Simulation summary

At the r2SCAN+rVV10 level, the reaction Mo(NtBu)2(NMe2)* + H2 → MoH(NtBu)2* + HNMe2 on AlN(0001), with NH2 on three in four of the top Al atoms and NH3 on the rest, carrying the product of N-H* + Mo(NtBu)2(NMe2)2 → N-Mo(NtBu)2(NMe2)* + HNMe2 (1.00 nm² cell) (remark: the polar slab has an unscreened field; the precursor's own reaction is doubtful; the reference surface relaxed to a lower form) shows a length of the Mo-H bond created by the reaction, measured in the product of 1.72 angstrom.
According to r2SCAN+rVV10, the reaction Mo(CO)5* + H2 → Mo(CO)4(H2)* + CO on amorphous WO3 with 4.1 OH per nm² (a model of tungsten's native oxide), carrying the product of Mo(CO)6 → Mo(CO)5* + CO (1.46 nm² cell) (remark: one patch of a glass that a learned potential made; the precursor's own reaction is doubtful; the reference surface relaxed to a lower form) has a length of the Mo-H bond created by the reaction, measured in the product of 2.01 angstrom.
According to r2SCAN+rVV10, the reaction MoCl4* + H2 → MoHCl3* + HCl on hydroxylated monoclinic ZrO2(-111), with 4.5 bridging OH per nm², carrying the product of MoCl5 → MoCl4* + Cl* (1.33 nm² cell) (remark: the precursor's own reaction is doubtful; the reference surface relaxed to a lower form) has a length of the Mo-H bond created by the reaction, measured in the product of 1.71 angstrom.
At the r2SCAN+rVV10 level, the reaction MoOF5* + H2 → MoHOF4* + HF on amorphous TiO2 with 4.1 OH per nm², carrying the product of O-H* + MoF6 → O-MoF5* + HF (with that O pulled off the surface in the product's settled form) (1.46 nm² cell) (remark: one patch of a glass that a learned potential made; the precursor's own reaction is doubtful; the reference surface relaxed to a lower form; the surface rearranged as it relaxed) shows a length of the Mo-H bond created by the reaction, measured in the product of 1.69 angstrom.